{"formula": "RuMo4Ti3N8", "sg": "Cm", "case": "Va_Mo⁰ defect (site 3 of 4), simulation box of 32 atoms", "xc": "DFT (r2SCAN)", "average outward displacement of the defect's nearest neighbors [Å]": 0.073, "maximum host-atom displacement [Å]": 0.273}